Simulation summary

Q: What does ωB97M-V//ωB97X-D3(BJ) give for gaseous RuMeF (name: fluoro(methyl)ruthenium) (remark: a structure keeps a stray imaginary mode)?
A: The Ru 5s share of the extra electron's orbital in the relaxed anion is 48 %, the Ru 4d share of the extra electron's orbital in the relaxed anion is 42 %, the C 2p share of the extra electron's orbital in the relaxed anion is 7 % and the root-mean-square radius of the extra electron's orbital in the relaxed anion is 1.8 Å.

Q: What does ωB97M-V//ωB97X-D3(BJ) give for gaseous RuH(PF3) (name: hydrido(trifluorophosphine)ruthenium)?
A: The Ru 5s share of the extra electron's orbital in the relaxed anion is 47 %, the Ru 4d share of the extra electron's orbital in the relaxed anion is 47 % and the root-mean-square radius of the extra electron's orbital in the relaxed anion is 1.8 Å.

Q: What does ωB97M-V//ωB97X-D3(BJ) give for gaseous Ru(CNMe) (name: (methyl isocyanide)ruthenium)?
A: The Ru 5s share of the extra electron's orbital in the relaxed anion is 74 %, the Ru 4d share of the extra electron's orbital in the relaxed anion is 23 % and the root-mean-square radius of the extra electron's orbital in the relaxed anion is 2.3 Å.